monoclinic HfO2 of space group P21/c doped with La (3.12% of cation sites) and Sc (3.12% of cation sites), compensated by vacancies on 1.56% of O sites, zero external stress, random alloy modelled by one Hf30LaScO63 SQS by r²SCAN+rVV10 => monoclinic angle 99.1 degrees, volume per cation site 34.50 Å³